Simulation summary

crystal	symmetry	system	functional	remark	result	experiment
β-Lu2Si2O7	-	copper-on-silicon substitution (CuSi), 1 in 6	PBEsol	-	net spin moment of the cell 3 μB; largest spin moment on one atom 1.033 μB	-
WMo3S7Te	Pm	neutral tellurium interstitial (Te_i), 24-atom cell	r²SCAN+D3(BJ)	doubtful: the cells may differ in a second way, such as a distortion that only some of them made, so their differences needn't come from the stated change	largest shift of a host atom 3.046 Å	-
MnPbTeO6	P312	neutral oxygen vacancy defect (VO), 27-atom cell, from the pure elements	r²SCAN	not the ground state	formation energy 2.88 eV	-
Mg2SiO4	Fddd	(010) surface, 9.3 Å film	optB88-vdW	-	theoretical smallest direct gap 3.832 eV	bulk Mg2SiO4 (forsterite, Pnma): band gap 8.4 eV (single crystal)
CuBiO3	P21/c	(001) surface, 8.4 Å film	r²SCAN	-	ionization potential 5.64 eV	-
Zr2Ir6B	P4/mmm	tungsten-on-zirconium substitution (WZr), 1 in 8	r²SCAN	-	lattice constant a 4.072 Å; lattice constant c 7.958 Å; mean distance from the doped site to its 12 nearest neighbours 2.785 Å; change in volume per atom -0.563 %	-
CaO	P6_3/mmc	-	r²SCAN50	-	theoretical widest gap near the Fermi level 7.545 eV; theoretical gap between filled and empty levels 7.545 eV	CaO (rocksalt, Fm-3m): band gap 6.9 eV
Hg3Zn4Te7	P1	aluminum-on-mercury substitution (AlHg) (site 1 of 3), 1 in 6	r²SCAN+D3(BJ)+SOC	doubtful: it includes the strain energy of another functional's geometry	substitution energy 0.30 eV	-
D019 MoIr3 (0001) surface	-	8.7 Å film	PBEsol	-	density of states within about 0.2 eV of the Fermi level 0.764 states/eV per atom	-
Mg4CuGa	C2/c	neutral Cu-on-Ga antisite, 24-atom cell, from the pure elements	r²SCAN	-	formation energy 0.45 eV	-
Sr2ZnGa2 (010) surface	C2/m	4.7 Å film	PBEsol	-	surface energy 0.71 J/m2	-
Ni2Ge	P6_3/mmc	beryllium-on-nickel substitution (BeNi) (14-fold site), 1 in 24	LDA	doubtful: it includes the strain energy of another functional's geometry	substitution energy 0.20 eV	-